First-principles data

Q: What does B2GP-PLYP-D3(BJ)//ωB97X-D3(BJ) give for gaseous CoCp⁻ (quartet, anion of: (cyclopentadienyl)cobalt) (remark: the doublet is spin-contaminated, so the true gap may differ much; a structure keeps a stray imaginary mode)?
A: The electronic spin-state splitting E_doublet − E_quartet is 0.28 eV.

Q: What does r2SCAN+rVV10 give for the reaction P=O + H2O → P(OH)-OH of one molecule with one P=O bond in phosphosilicate glass (PSG) with P:Si = 1:8 (Si32P4O74 model) (min. found across such bonds) (remark: this method missed its lab check on reaction energies; the glass is a bond-switching model)?
A: The E(product) − E(empty glass) − E(free molecule) is -0.16 eV.

Q: What does B3LYP-D4/C-PCM give for the third transition state in the aqueous cleavage of the Si-H bond of Si(OH)3-H by F⁻ (3 further explicit waters, etchant at 1 mol/L, associative path; at this point: H transfer)?
A: The length of the Si–H bond to the leaving group is 3.387 angstrom and the unsigned wavenumber of the imaginary mode is 927 1/cm.

Q: What does HSE06 give for platinum at an interstitial site (Pt(i)) in rutile SnO2 (space group P4_2/mnm) (remark: a lower state may be missing; a charge may not be stable; this method missed its lab check on levels)?
A: The ZPL (h⁺ capture at q = +3) is 1.56 eV, the reorganisation energy λ for hole capture by a centre of charge +3 is 1.68 eV, the mean energy of the phonons coupled to hole capture by a centre of charge +3 is 51 meV, the lower bound on the Huang–Rhys factor S for hole capture in charge state +3 is 33.1 and the classical energy barrier for hole capture by multiphonon emission at charge +3 is 0.00 eV.

Q: What does PBEsol give for cubic LiRhIn2 (space group Fm-3m) (remark: not checked against measurements)?
A: The squared intraband plasma frequency in energy units, ħ²ω_p² is 49.4 eV².

Q: What does DD-PBE0 on HSE06 geometries give for carbon at an interstitial site (C(i)) in monoclinic ZrO2 (space group P2_1/c) (charge -1, spin 1/2, about C1 symmetry, nucleus: Zr with 7 O at 2.13 to 2.33 Å and 1 C at 2.19 Å, 2.19 Å from the atom with the most spin) (remark: this charge is never the stable one; the isotropic part lacks core polarization)?
A: The Zr-91 spin-dipolar hyperfine constant A_dip (A∥ = A_iso + 2A_dip) is -3.43 MHz.

Task: estimate the scalar-relativistic ωB97M-V result for an isolated pair of neutral B and As atoms (lowest electronic state found, head-on collision, by centre-of-mass energy) (remark: not checked against measurements).
Answer: closest-approach distance at 1 eV 1.409 angstrom, closest-approach distance at 3 eV 1.339 angstrom, closest-approach distance at 10 eV 1.195 angstrom, closest-approach distance at 30 eV 0.996 angstrom, closest-approach distance at 100 eV 0.736 angstrom and closest-approach distance at 300 eV 0.532 angstrom

Q: What does r2SCAN+rVV10 give for wurtzite AlN with Ca on 6.25% of the cation sites and compensating vacancies on 2.08% of the N sites (fully relaxed, single Al45Ca3N47 SQS)?
A: The ε⊥(0) relative to c at fixed strain is 8.32 and the ε33^S (static) is 11.14.